| crystal | symmetry | system | method | remark | result |
|---|---|---|---|---|---|
| substitutional Mo on Ni sites at the Σ11 (113)[1-10] symmetric tilt grain boundary of fluorite-type NiSi2 | - | replacing Ni at the most compressed boundary site, coverage of one solute atom per 0.72 nm² | r²SCAN | not checked against measurements | segregation energy from a substitutional site in bulk NiSi2 (negative if bound) 0.47 eV |
| H-terminated GaN(0001)-(2×2) with N adatoms | - | reaction NH2(g) + H* → NH3(g) (abstraction by a radical) at a surface N adatom, A = 1.05 nm² per surface cell | r2SCAN+rVV10 | the surface has already gained unpaired spins | zero-point correction to the adsorption energy before reaction 0.13 eV |
| Mo | Im-3m | cleavage through a sheet of Ga on Mo sites in the (100) plane, 2.52 Ga per nm² or 1 per 4 primitive cells of the plane, neutral cell, cut between atomic planes 1.58 Å apart | r²SCAN | r2SCAN probably overstates the clean faces' magnetism | traction (at a rigid opening of 0.25 Å) 28.6 GPa; traction (at a rigid opening of 0.45 Å) 37.7 GPa; traction (at a rigid opening of 0.65 Å) 39.5 GPa; traction (at a rigid opening of 0.9 Å) 36.4 GPa; traction (at a rigid opening of 1.4 Å) 25.0 GPa; traction (at a rigid opening of 2.2 Å) 11.1 GPa |
| clean bixbyite Y2O3(111) surface | - | etch step CH3Cl(g) → CH3 (on 1 O) + Cl (on 3 Y) (CH3Cl breaking its C-Cl bond), simulation cell of 1.94 nm² | RPBE//r2SCAN+rVV10 | not checked against measurements; a lower path may exist | activation barrier (from the adsorbed state) 1.46 eV; transition-state energy (relative to the separated reactants) 1.21 eV; reverse barrier 3.41 eV |
| A-lanthanum oxide | - | C_La, N↑ − N↓ equivalent to 1 μB at q = 0 and 0 μB at q = -1, higher-lying local minimum at q = 0 | r²SCAN | it has rearranged away from the named sites; one charge is never the lowest (negative U); this method missed its lab check | transition level above valence band (0/-1) 1.96 eV; transition level below conduction band (0/-1) 2.27 eV |
| amorphous InGaZnO_x (In/Ga/Zn molar ratio 4/1/1) | - | O atom (bonded to 4 In; 3.70 Å from the defect) at an O vacancy (charge +2; the missing O was bonded to 3 In; nearest metals In at 2.3 Å, In at 2.5 Å, In at 2.8 Å, In at 3.0 Å and In at 3.1 Å) | r²SCAN | such values missed their lab check; a learned potential made the glass | quadrupole coupling C_Q of ¹⁷O -2.37 MHz; field-gradient asymmetry η 0.82 |
| the reaction AlH2(Me-amd)* → AlH(Me-amd)* + H* on Al/Ru-terminated RuAl(110) | - | Me-amd: N,N'-dimethylacetamidinate | r2SCAN+rVV10//rev-vdW-DF2 | this method puts whole depositions too far uphill; the slab's lower magnetic state isn't used | reaction energy (each species adsorbed separately) 0.04 eV |
| bare monoclinic HfO2(-111) slab | - | one impact of a neutral 25 eV Ar atom, 30° from the surface normal, b = 1.97 Å from O (1.0 Å below top) and b = 0.48 Å from Hf (1.5 Å below top), T_slab = 0 K, depth below the uppermost host atom, negative above | r2SCAN molecular dynamics | one trajectory, not a mean | kinetic energy of the projectile (at 1.2 fs) 25.02 eV; kinetic energy of the projectile (at 7.1 fs) 25.03 eV; kinetic energy of the projectile (at 13 fs) 24.99 eV; kinetic energy of the projectile (at 18.9 fs) 24.78 eV; kinetic energy of the projectile (at 24.9 fs) 23.98 eV; kinetic energy of the projectile (at 30.9 fs) 19.84 eV |
| In-Ga-O in the amorphous phase (In:Ga at. ratio 1:2) | - | O atom (bonded to 1 In and 2 Ga at 1.83 to 2.09 Å) (the 3rd highest in coupling of 3 such), undefected host, quenched structure no. 6 | r2SCAN with semicore states | such values missed their lab check; a learned potential made the glass | quadrupole coupling C_Q of ¹⁷O 5.23 MHz |
| gaseous As(NMe2) | - | name: (dimethylamido)arsenic | binary-encounter-Bethe (BEB) theory on G0W0 levels//ωB97X-D3(BJ) | not checked against measurements; a ground state's spin is unsure | electron-impact ionization rate coefficient (Maxwellian electrons, kT = 2 eV) 8.7e-16 m³/s; electron-impact ionization rate coefficient (Maxwellian electrons, kT = 3 eV) 4.9e-15 m³/s; electron-impact ionization rate coefficient (Maxwellian electrons, kT = 5 eV) 2.4e-14 m³/s; electron-impact ionization rate coefficient (Maxwellian electrons, kT = 10 eV) 1e-13 m³/s |
| hydroxylated α-Al2O3(0001) slab carrying 15.3 bridging OH groups per square nanometer of surface | - | N atom (in a molecule with no bond to the surface; bonded to C and N; accepting 2 H bonds from O) of intact adsorbed 1,2,4-triazole, 0.73 nm⁻² coverage | r2SCAN ΔSCF on r2SCAN+rVV10 geometries | not checked against measurements | core-level N 1s binding-energy shift (relative to N bonded to C and N in gaseous triazole) -1.39 eV; initial-state part of the N 1s shift (relative to N bonded to C and N in gaseous triazole) -0.35 eV; final-state (screening) part of the N 1s shift (relative to N bonded to C and N in gaseous triazole) -1.04 eV |
| clean Si(001)-(2×1) | - | reaction PH3(g) → PH2* + H* (dissociative adsorption) at neighbouring atoms of two dimers in one row (bare Ge and bare Ge), A = 2.36 nm² per surface cell | transition-state theory on HSE06-D3(BJ)//r2SCAN+rVV10 | r2SCAN+rVV10 missed its lab check on barriers; a state with two lone dangling bonds may have a lower, spin-polarized form | log10 of the rate of crossing the barrier in s⁻¹ (from the gas at 1 Torr, per free site, 600 °C) 4.7; log10 of the rate of crossing the barrier in s⁻¹ (from the gas at 1 Torr, per free site, 800 °C) 4.4; log10 of the rate of crossing the barrier in s⁻¹ (from the gas at 1 Torr, per free site, 1000 °C) 4.1 |
| 3C-SiC (space group F-43m) doped with 3.0×10²¹ cm⁻³ Se occupying 6.25% of the C sites | - | periodic charge-neutral doping, pristine r2SCAN lattice constants, SOC not included | TASK on r2SCAN geometries | not checked against measurements | shift of the valence band edge on doping (aligned at the host's cores) -0.151 eV; spectral weight kept by the valence band edge 98 %; share of the valence band edge on Se 7.9 %; shift of the conduction band edge on doping (aligned at the host's cores) -0.419 eV; spectral weight kept by the conduction band edge 98 %; share of the conduction band edge on Se 4.5 % |
| gas-phase dissociation Zr(OMe)3(OSiMe3) → Zr(OMe)3 + OSiMe3 | - | - | ωB97M-V//ωB97X-D3(BJ) | not checked against measurements | bond dissociation energy at 0 K 5.68 eV |
| short-circuited W(001)/Hf0.5Zr0.5O2(001)/W(001) capacitor with the film in the ferroelectric Pca2_1 phase | - | 8-cation-layer monodomain ordered-alloy film, abrupt interfaces, body-centered cubic tungsten strained to match, cubic fluorite as the polarization reference | LDA on r2SCAN+rVV10 geometries | the same calculation in r2SCAN+rVV10 missed its lab check; the electrode is strained by up to 5.2%; includes any change in the interface's bonding | change in the electron barrier on polarization switching (pointing away from the electrode minus toward it) -0.29 eV |
| N vacancy near the interface of Si3N4 on the polar faces of GaN | - | depth 1.8 Å in a-Si3N4 from interface 2 with the N face (000-1) of GaN, site with 3 Si neighbours | HSE | one site in one model; this method missed its lab check | isotropic Si-29 hyperfine coupling of the atom with the most spin (charge state 0) -446.8 MHz |
| amorphous In-Ga-Zn oxide (In:Ga:Zn = 3:1:1) | - | Zn atom (bonded to 5 O; 2.32 Å from the defect) at interstitial H (charge -1; as a hydroxyl; nearest metals Zn at 2.3 Å, In at 2.4 Å, In at 2.5 Å, In at 3.0 Å and In at 3.2 Å) | HSE06 on r2SCAN geometries | such values missed their lab check; a learned potential made the glass; it may ionize in a larger cell; metals trap two of the electrons, and in HSE06 such forms are almost never as stable as charge +1; the sign means little, as η is near 1 | quadrupole coupling C_Q of ⁶⁷Zn 17.2 MHz |
| TaOBrI monolayer, NbOI2 structure type, alternately Br- and I-bridged, dimerized across Br | - | lowest form kept from a search in a 1×1 cell, on the polar form's lattice, space group Pmmm | r2SCAN+rVV10 | not checked against measurements; it has no polar well; only roughly relaxed, and may have returned to the polar or another known form | energy relative to the polar form 37.00 meV per 8-atom cell; magnitude of the electrostatic potential step across it 0.00 V; thickness between its outer atomic planes 4.59 Å |
| cubic MgZn3Se4 | P-43m | Sr_Mg, ordered alloy | r²SCAN | - | distance from the Sr atom to its nearest neighbour, Se (charge +1) 2.88 Å; displacement of the Sr atom from the lattice site (charge +1) 0.32 Å; distance from the Sr atom to its nearest neighbour, Se (charge 0) 2.88 Å; displacement of the Sr atom from the lattice site (charge 0) 0.04 Å |
| orthorhombic RhSi (rhodium silicide) | Pnma | diffusion of interstitial Br, in its stable configuration Br displaces Si and occupies its site, at the highest-energy transition state for 3D diffusion, Br coordinated by 3 Rh and 3 Si, host Si off its regular sites | r²SCAN | rough, from a coarse k-mesh | relaxation volume 30.5 Å³ |
| hcp Ru Σ7 (0001) twist grain boundary containing Nb | - | replacing Ru at the most compressed boundary site, coverage of one solute atom per 1.33 nm² | r²SCAN | this method missed its lab check | segregation energy from a substitutional site in bulk Ru (negative if bound) -0.03 eV |
| (110) surface of germanium with one F atop every top-layer Ge atom | - | etch step (*Ge)(*GeF)GeF2 + H(g) → (*GeF)GeHF2 + *Ge• (H• breaking the Ge-Ge back bond; once the site has reacted with 1 F2), surface area of 1.36 nm² per cell | r2SCAN+rVV10 | - | zero-point correction to the reaction energy (from the separated reactants to the product) 0.20 eV |
| In on Si's site with added H near the SiO2/Si(001) interface, model 3 | - | at a depth of 3.4 Å in the Si from interface 1 | HISS | one site in one model; not checked against measurements | passivation reaction energy (negative if exothermic) exchanging atoms with H2 molecules (Fermi level at mid-gap of Si) 0.10 eV |
| clean bixbyite In2O3(111) | - | ligand transfer O* + POCl3 → O-POCl2* + Cl*, which hands Cl to a top In atom (originally bonded to 5 O), surface area of 1.78 nm² per cell | transition-state theory on ωB97M-V//r2SCAN+rVV10 | not checked against measurements; the ligand ends on another atom | log10 of the rate constant of crossing the barrier in s⁻¹ (from the start of the path, 150 °C) 8.1; log10 of the rate constant of crossing the barrier in s⁻¹ (from the start of the path, 250 °C) 8.9; log10 of the rate constant of crossing the barrier in s⁻¹ (from the start of the path, 350 °C) 9.4 |
| β-Si3N4(0001) with 6.0 NH2 and 6.0 NH per nm² | - | reaction Si-N-H* + Ti(NMe2)4 → Si-N-Ti(NMe2)3* + HNMe2 (next cycle's ligand exchange; following N-H* + SiCl4 → N-SiCl3* + HCl and then N-SiCl3* + NH3 → N-SiCl2(NH2)* + HCl and then N-SiCl2(NH2)* + NH3 → N-SiCl(NH2)2* + HCl and then N-SiCl(NH2)2* + NH3 → N-Si(NH2)3* + HCl; the grafted Si is bonded to one NH of the surface), 1.50 nm² cell | r2SCAN+rVV10 | - | length of the new Ti-N bond in the product 1.94 Å |
| amorphous In-Zn oxide (In:Zn = 2:1) | - | Zn atom (bonded to 4 O; 3.96 Å from the defect) at an O vacancy (charge +2; the missing O was bonded to 3 In; nearest metals In at 2.0 Å, In at 2.5 Å, In at 3.4 Å, In at 3.5 Å and In at 3.7 Å) | LAK on r2SCAN geometries | such values missed their lab check; a learned potential made the glass | quadrupole coupling C_Q of ⁶⁷Zn 21.7 MHz |
| originally bare wurtzite ZnO(10-10) on which O has been replaced by 2 Cl at 1.5 per nm² | - | recoil ejection of ZnCl from the surface, outward-normal kick to the whole ZnCl group incl. shared ligands, 2 Zn-O, 1 Zn-Cl and 2 Cl-Zn bonds to the surface, Zn 2.85 Å below the highest atom, 1.34 nm² cell, 0 K | HSE06 on r2SCAN geometries | not checked against measurements | frozen-atom removal energy (to take neutral ZnCl far away with every atom frozen) 6.92 eV |
| gaseous SiF4(NHMe2) | - | name: (dimethylamine)tetrafluorosilicon | CCSD(T)//ωB97X-D3(BJ) | not checked against measurements; the ion is at best metastable; a dipole-bound anion wouldn't show in this basis | adiabatic electron affinity (the anion is in loosely held pieces) -0.71 eV |
| Si(110):H (1 H per top Si) | - | etch step (*Si)(*SiH)2SiH + Cl2(g) → (*Si)(*SiH)SiHCl + *SiHCl (Cl2 breaking the Si-Si chain bond), simulation cell of 1.25 nm² | HSE06-D3(BJ)//r2SCAN+rVV10 | not checked against measurements | reaction energy (from the separated reactants to the product) -2.16 eV; reaction energy (from the separated reactants to the product, at the best site found) -2.62 eV |
| hexagonal MoC (molybdenum monocarbide) | P-6m2 | Bi diffusion by exchange with a vacancy, substitutional on the C site, paired with V_C | optB86b-vdW on r2SCAN geometries | the same calculation in r2SCAN missed its lab check | activation energy of diffusion at a fixed vacancy concentration 3.17 eV |
| short-circuited capacitor of tetragonal P4mm PbZr0.5Ti0.5O3(001) with VN(001) electrodes | - | 17 cation planes thick, ending in PbO, ordered alloy, rock-salt VN strained to fit the film, abrupt single-domain model | LDA on r2SCAN+rVV10 geometries | the same calculation in HSE06 missed its lab check; carriers spilled into the film in r2SCAN+rVV10, so barriers and fields reflect a pinned band edge, not the interface | electron barrier (interface that the polarization points away from) -0.14 eV; electron barrier (interface that the polarization points toward) 0.38 eV; hole barrier (interface that the polarization points away from) 2.47 eV; hole barrier (interface that the polarization points toward) 1.96 eV |
| a Ge dangling bond (backed by two Si and one Ge) near the interface of SiO2 on relaxed Si0.5Ge0.5(001) | - | 0.5 Å into the Si0.5Ge0.5 from interface 2, total charge +1, reaction: Ge-H + H in a bond of the channel → bare Ge + H2 | HISS | one path at one site in one model; the reactants have a lower arrangement; the same calculation in HSE06 missed its lab check | forward barrier 1.62 eV; reaction energy (final less initial state) 0.78 eV |